Simulation summary

We ran PBE on NaLuO<sub>2</sub> (I4<sub>1</sub>/amd, tetragonal) ((001) in-plane biaxial strain of +2.25%) and found that its strain energy E<sub>s</sub> is 9.767 meV atom⁻¹ and its average in-plane stress (σ<sub>xx</sub> + σ<sub>yy</sub>)/2 (tensile > 0) is 5.339 GPa.
We ran PBE0@PBE on PbSnO<sub>2</sub> (Pma2, orthorhombic) ((001) in-plane biaxial strain of +1%) (remark: doubtful: the k-points may have missed a band edge, or a crossing of bands) and found that its calculated band gap is 3.07 eV.